Computed values

BaLaNb2O3N3 (1 0 0) surface (Pc, No. 7)
functional: r2SCAN
surface energy: 1.06 J/m²

Cu2In3Ge (P-4m2, No. 115)
functional: r2SCAN
density: 7.63 g/cm³
energy above competing phases: 58 meV/atom
cohesive energy: 3.14 eV/atom
states at Fermi level: 0.32 per eV per atom

LiLuAl4C4 (0001) surface (P-3m1, No. 164)
functional: r2SCAN
remark: may be polar
surface energy: 1.05 J/m²

LaCdPO (P4/nmm, No. 129), temperature: 300
functional: Boltzmann equation in r2SCAN
mean lattice thermal conductivity at 300 K by the Boltzmann equation in r2SCAN: 5.98 W/(m K)
lattice thermal conductivity in r2SCAN at 300 K in the worst direction: 2.92 W/(m K)
ratio of the lattice thermal conductivity in r2SCAN at 300 K in the best direction to that in the worst: 2.6
mean width of the phonons, as a share of their frequency, in r2SCAN at 300 K: 2.2 %
share of the lattice thermal conductivity that is tunnelling between modes at 300 K by the Boltzmann equation in r2SCAN: 1.85 %

AgCuMgGeTe4 (I-4), temperature: 300
functional: Boltzmann equation in r2SCAN+rVV10
mean lattice thermal conductivity at 300 K by the Boltzmann equation in r2SCAN: 2.32 W/(m K)
lattice thermal conductivity in its worst direction at 300 K by the Boltzmann equation in r2SCAN: 2.29 W/(m K)
ratio of the best direction's lattice thermal conductivity to the worst's at 300 K by the Boltzmann equation in r2SCAN: 1.02
mean width of the phonons, as a share of their frequency, at 300 K by the Boltzmann equation in r2SCAN: 2.39 %
share of the lattice thermal conductivity that is tunnelling between modes at 300 K by the Boltzmann equation in r2SCAN: 2.99 %

TiSn3O8 (0 1 0) surface (Pc, No. 7)
functional: r2SCAN
ionization potential: 7.88 eV

NaMnHTe (P-6m2)
functional: r2SCAN+rVV10
largest atomic moment: 3.72 μB
magnetisation: 0.00 T
lead of parallel spins over the best other order: -142.1 meV per magnetic atom

NbB12 (Fm-3m, No. 225)
functional: r2SCAN
net moment: 0.00 μB per atom

DyMnB4 (Pbam, No. 55)
functional: r2SCAN
energy of formation: -0.68 eV per atom

HgTe3 (1 0 0) surface (Im-3m, No. 229)
functional: r2SCAN+rVV10
work function: 4.20 eV

Ti3Ru3AsP2 (P3, No. 143)
functional: linear response in PBEsol
electron-phonon coupling λ: 1.64

T1-Mo5Si3 (3 2 1) surface
functional: r2SCAN
surface energy: 2.57 J/m²

La2Ni2I (C2, No. 5)
functional: r2SCAN
computed band gap: 0.00 eV

Be2GeO4 (R-3, No. 148)
functional: a learned potential, at 300 K with vibrations, on a structure that the potential relaxed and DFT didn't
volume at 300 K with vibrations by a learned potential: 9.43 Å³ per atom

Rb2HfO3 (Cmc2_1, No. 36)
functional: r2SCAN
static permittivity: 6.0

Na2AgPS4 (I-4)
functional: r2SCAN
energy of formation: -0.78 eV per atom